DFT results

With DFT (PBE), we obtain for CaTl3 (space group Pm-3m, No. 221) a DOS within ~0.2 eV of E_F of 0.609 states/eV per atom, a polarization-averaged intraband plasma energy of 7.088 eV and an orientation-averaged ρλ product of 10.05 10⁻¹⁶ Ω m². With DFT (PBE), we obtain for ordered Ta0.5Nb0.5P (space group Pmm2, No. 25) (ε_[010] = -1%, uniaxial) (remark: doubtful) a DOS within ~0.2 eV of E_F of 0.104 states/eV per atom.